First-principles data

- Al$_2$Cd$_2$Se$_3$Te$_2$ (space group P-3m1): PBEsol+D3(BJ) (remark: doubtful: it includes the strain energy of another functional's geometry) ΔH$_f$ -0.43 eV atom⁻¹
- Co$_7$Pt (space group Fm-3m), +3% biaxial strain in (001), no Poisson relaxation: DFT-PBEsol near-Fermi-level density of states (DOS, window half-width ≈ 0.2 eV) 1.230 states/eV per atom, spin polarization near the Fermi level -75.61 %, largest local spin magnetic moment μ$_{spin}$ 1.828 Bohr magnetons, ⟨σ$_∥$⟩ (tension positive) 13.69 GPa
- ordered Zr$_{0.25}$Ti$_{0.75}$O$_2$ (space group Cm): PBEsol+DMFT largest persistent d-electron local moment in the paramagnet 0.035 Bohr magnetons, instantaneous d-shell moment (maximum over sites) 1.174 Bohr magnetons
- MgAgCl3 (space group P21/m): PET-OMAD-S (machine-learned potential) incompressibility 14 GPa
- AlGa$_4$InLa$_2$Pd$_2$ (space group Pmm2): r2SCAN+rVV10+SOC ΔH$_f$ -0.78 eV atom⁻¹
- CdSe$_3$Sn$_3$Te (space group Amm2): DFT-r2SCAN ΔH$_f$ -0.41 eV atom⁻¹
- C$_4$TaW$_2$Zr (space group C2/m), external pressure of 4.5 GPa: DFT-PBEsol near-Fermi-level density of states (DOS, window half-width ≈ 0.2 eV) 0.241 states/eV per atom
- wurtzite-stannite Cu2HgGeS4 (space group Pmn21), +2.25% biaxial strain in the (010) plane, other dimensions held: DFT-HSE06 computed direct band gap 1.141 eV, ⟨σ$_∥$⟩ (tension positive) 3.467 GPa [experiment: unstrained Cu2HgGeS4 (high-temperature orthorhombic, Pmn21): band gap 1.6 eV]
- Ir$_3$Nb$_4$Pt (space group P2/m): DFT-r2SCAN computed VBM–CBM gap 0.00 eV
- Co2Fe5Ni5 (space group C2/m): optPBE-vdW near-Fermi-level density of states (DOS, window half-width ≈ 0.4 eV) 0.983 states/eV per atom, spin polarization near the Fermi level -49.23 %, largest local spin magnetic moment μ$_{spin}$ 2.655 Bohr magnetons
- Cd$_3$Se$_3$Te$_2$Zn$_2$ (space group R3m), external pressure of 4 GPa: DFT-PBEsol volume 21.4 Å³/atom
- α-H$_2$O$_4$U, under biaxial strain of +3% in the (100) plane: TASK conduction-band effective mass 5.02 m_0
- AlPd$_5$Zn$_4$ (space group P4/mmm): PET-OMAD-S (machine-learned potential) volume 13.8 Å³/atom
- L12 Cu$_3$Pd (space group Pm-3m): DFT-PBEsol elastic tensor component C$_{44}$ 88.24 GPa, Poisson's ratio (Hill) 0.354, speed of sound (longitudinal, polycrystalline) 5.024 km s⁻¹, transverse acoustic velocity v$_T$ in polycrystalline form 2.386 km s⁻¹, Debye temperature derived from elastic moduli 347.2 K [experiment: Cu3Pd (disordered fcc (A1), Fm-3m): Debye temperature 323 K (calorimetric)]
- K$_3$AlF$_6$ (tripotassium hexafluoroaluminate) (space group Fm-3m), relaxed from Immm: DFT-r2SCAN ΔH$_f$ -3.44 eV atom⁻¹ [experiment: K3AlF6 (I41/a): formation enthalpy -795 kcal/mol (298 K)]
- CuRu$_4$Sb$_3$Sr$_2$ (space group P-4m2): DFT-PBEsol ΔH$_f$ -0.20 eV atom⁻¹
- Ca$_3$CoMn$_2$P$_6$Ru$_3$ (space group F222): DFT-PBEsol lattice constant a 5.568 angstrom, cell parameter along the b axis 9.657 angstrom, cell parameter along the c axis 16.69 angstrom, volumetric mass density 5.758 g/cm^3, average distance from each atom to its closest neighbor 2.413 angstrom
- PbSiO4 (space group F-43m): SevenNet-l3i5 (machine-learned potential) volume 25.1 Å³/atom
- PdInF6 (space group P-1): DFT-r2SCAN volume 13.6 Å³/atom
- Al$_4$MgPd$_5$ (space group P4/mmm), under biaxial strain of -3% in the (100) plane: OFR2 volume 14.2 Å³/atom
- hcp copper, +4.5% biaxial strain in (0001), no Poisson relaxation: MACE-MPA-0 (machine-learned potential) minimum optical phonon frequency ω$_{min}$ at the Γ point (imaginary modes negative) 103.3 cm⁻¹
- Co$_2$Fe$_2$Ni$_3$ (space group Cmmm): DFT-r2SCAN lattice constant a 3.786 angstrom, cell parameter along the b axis 16.78 angstrom, cell parameter along the c axis 2.433 angstrom, volumetric mass density 8.717 g/cm^3, average distance from each atom to its closest neighbor 2.358 angstrom
- CGaSc$_2$Y (space group P4/mmm), lattice fixed to that of YSc$_2$AlC: LAK near-Fermi-level density of states (DOS, window half-width ≈ 0.2 eV) 0.135 states/eV per atom
- Ti4Co5Al (space group P4/mmm): PET-OMat-S (machine-learned potential) Hill shear modulus 69.83 GPa, VRH-averaged elastic modulus E 182.2 GPa, elastic tensor component C$_{11}$ 232.3 GPa, elastic tensor component C$_{12}$ 115.6 GPa, elastic tensor component C$_{13}$ 115.2 GPa, elastic tensor component C$_{33}$ 240.9 GPa